hybrid DFT (HSE06) gives an O atom (bonded to 1 Si at 1.61 Å and 1 Hf at 1.96 Å with an angle of 133°; 0.8 Å into the amorphous SiO2 from the SiO2/HfO2 interface nearest the channel's lower face) in a stack of HfO2 on Si(110) with an interfacial SiO2 layer (remark: one small model of the interface) an intrinsic-atomic-orbital (IAO) charge of O (ground state) of -0.85 e.

hybrid DFT (HSE06) predicts that an O atom (bonded to 2 Si at 1.60 to 1.61 Å with an angle of 131°; 4.4 Å from the defect's centre; 2.0 Å into the amorphous SiO2 from the interface) at an O vacancy (charge +2; 0.7 Å into the amorphous SiO2 from the interface) in a stack of layer of (100)-oriented o-Hf0.5Zr0.5O2 with an amorphous SiO2 underlayer (remark: one small model of the interface; the alloy is an ordered stand-in; atoms move off their sites) has an intrinsic-atomic-orbital (IAO) charge of O (ground state) of -0.92 e.

hybrid DFT (HSE06) predicts that an O atom (bonded to 2 Si at 1.62 to 1.64 Å with an angle of 137°; 2.7 Å from the defect's centre; 0.6 Å into the amorphous SiO2 from the interface) at interstitial H (charge +1; 1.9 Å into the Si from the interface) in a stack of SiO2/Si(001) (model 2) (remark: one small model of the interface) has an intrinsic-atomic-orbital (IAO) charge of O (ground state) of -0.87 e.

hybrid DFT (HSE06) predicts that an O atom (bonded to 3 Hf at 2.05 to 2.14 Å; 5.8 Å into the amorphous HfO2 from the interface) in a stack of amorphous HfO2 on amorphous Al2O3 (remark: one small model of the interface) has an intrinsic-atomic-orbital (IAO) charge of O (ground state) of -0.78 e.